Calculated properties

Compound & System & Theory & Remark & Result \\
\hline
bare W(110) & triethylaluminium adsorbed on a full inhibitor layer of aniline (bound by aniline → C6H6N* + ½ H2; 2.0 per nm²), 1.48 nm² cell & transition-state theory on rev-vdW-DF2//r2SCAN+rVV10 & not checked against measurements; the inhibitors move aside, over an unknown barrier; with estimated vibrations & Arrhenius E_des for intact molecular desorption at 250 °C 1.83 eV; log10 k_des (k_des in s⁻¹) for desorption of the intact molecule at 150 °C -1.4; log10 k_des (k_des in s⁻¹) for desorption of the intact molecule at 250 °C 2.8; log10 k_des (k_des in s⁻¹) for desorption of the intact molecule at 350 °C 5.6 \\
methylated amorphous SiO2 (a model of SiOCH), with 2.8 Si-CH3 and 1.4 OH per nm² & PCl3 adsorbed, 1.45 nm² cell & transition-state theory on ωB97M-V//r2SCAN+rVV10 & not checked against measurements; one patch of a glass that a learned potential made; the slab may have a lower form & Arrhenius E_des for intact molecular desorption at 250 °C 0.46 eV; log10 k_des (k_des in s⁻¹) for desorption of the intact molecule at 150 °C 10.6; log10 k_des (k_des in s⁻¹) for desorption of the intact molecule at 250 °C 11.7; log10 k_des (k_des in s⁻¹) for desorption of the intact molecule at 350 °C 12.4; log10 k_des (k_des in s⁻¹) for desorption of the intact molecule at 450 °C 12.8 \\
amorphous HfO2 surface with an OH density of 6.7 nm⁻² & chlorotrimethylsilane adsorbed, slab cell with a surface area of 1.19 nm² & transition-state theory on ωB97M-V//r2SCAN+rVV10 & not checked against measurements; one patch of a glass that a learned potential made & Arrhenius E_des for intact molecular desorption at 250 °C 0.83 eV; log10 k_des (k_des in s⁻¹) for desorption of the intact molecule at 150 °C 6.4; log10 k_des (k_des in s⁻¹) for desorption of the intact molecule at 250 °C 8.3; log10 k_des (k_des in s⁻¹) for desorption of the intact molecule at 350 °C 9.6; log10 k_des (k_des in s⁻¹) for desorption of the intact molecule at 450 °C 10.5 \\
clean TiN(100) & bis(ethylcyclopentadienyl)ruthenium adsorbed on a full inhibitor layer of trichloro(propyl)silane (bound by Si(nPr)Cl3 → SiC3H7Cl2* + Cl*; 1.7 per nm²), slab cell with a surface area of 1.78 nm² & transition-state theory on optB88-vdW//r2SCAN+rVV10 & not checked against measurements; with estimated vibrations & Arrhenius E_des for intact molecular desorption at 250 °C 1.00 eV; log10 k_des (k_des in s⁻¹) for desorption of the intact molecule at 150 °C 6.3; log10 k_des (k_des in s⁻¹) for desorption of the intact molecule at 250 °C 8.6; log10 k_des (k_des in s⁻¹) for desorption of the intact molecule at 350 °C 10.2 \\
clean Cu(111) surface & bis(ethylcyclopentadienyl)ruthenium adsorbed on a full inhibitor layer of CF3COOH (bound by CF3COOH → C2O2F3* + ½ H2; 6.1 per nm²), less one molecule per cell,, slab cell with a surface area of 1.48 nm² & transition-state theory on rev-vdW-DF2//r2SCAN+rVV10 & not checked against measurements; the adsorbed precursor is ionized, so this holds only at about one per cell; with estimated vibrations & Arrhenius E_des for intact molecular desorption at 250 °C 0.82 eV; log10 k_des (k_des in s⁻¹) for desorption of the intact molecule at 150 °C 8.4; log10 k_des (k_des in s⁻¹) for desorption of the intact molecule at 250 °C 10.3; log10 k_des (k_des in s⁻¹) for desorption of the intact molecule at 350 °C 11.6 \\
amorphous Si3N4 with surface densities of 4.3 NH2 and 4.3 NH per nm² & H2O adsorbed on a full inhibitor layer of pivalic acid (bound by tBuCOOH + NH2* → C5H9O2* + NH3; 3.4 per nm²), slab cell with a surface area of 1.16 nm² & transition-state theory on r2SCAN+rVV10 & this method missed its lab check on layers' densities and losses; one patch of a glass that a learned potential made; the slab has a lower form & Arrhenius E_des for intact molecular desorption at 250 °C 0.35 eV; lg(A/s⁻¹) for desorption of the undissociated molecule, T = 250 °C 16.2; log10 k_des (k_des in s⁻¹) for desorption of the intact molecule at 150 °C 12.0; log10 k_des (k_des in s⁻¹) for desorption of the intact molecule at 250 °C 12.8 \\
clean Mo(110) surface & bis(tert-butylimido)bis(dimethylamido)molybdenum adsorbed on a full inhibitor layer of acetic acid (bound by AcOH → C2H3O* + O* + ½ H2; 3.9 per nm²), less one molecule per cell,, slab cell with a surface area of 1.54 nm² & transition-state theory on optB88-vdW//r2SCAN+rVV10 & not checked against measurements; with estimated vibrations & Arrhenius E_des for intact molecular desorption at 250 °C 1.33 eV; log10 k_des (k_des in s⁻¹) for desorption of the intact molecule at 150 °C 3.8; log10 k_des (k_des in s⁻¹) for desorption of the intact molecule at 250 °C 6.9; log10 k_des (k_des in s⁻¹) for desorption of the intact molecule at 350 °C 8.9 \\
clean Ru(0001) surface & methanethiol adsorbed, slab cell with a surface area of 1.01 nm² & transition-state theory on rev-vdW-DF2//r2SCAN+rVV10 & this method missed its lab check on desorption & Arrhenius E_des for intact molecular desorption at 250 °C 1.47 eV; log10 k_des (k_des in s⁻¹) for desorption of the intact molecule at 150 °C -0.3; log10 k_des (k_des in s⁻¹) for desorption of the intact molecule at 250 °C 3.0; log10 k_des (k_des in s⁻¹) for desorption of the intact molecule at 350 °C 5.3; log10 k_des (k_des in s⁻¹) for desorption of the intact molecule at 450 °C 6.9 \\